When the Vac_O–Ge_Zr complex in monoclinic zirconium(IV) oxide (in its lowest form at each charge) is calculated with DFT-r2SCAN (remark: not checked against measurements), the lowest principal value of the elastic dipole (positive if it expands the crystal) (charge +2, Fermi level at the valence band top) is -11.3 eV, the middle principal value of the elastic dipole (positive if it expands the crystal) (charge +2, Fermi level at the valence band top) is -7.6 eV and the highest principal value of the elastic dipole (positive if it expands the crystal) (charge +2, Fermi level at the valence band top) is 5.3 eV.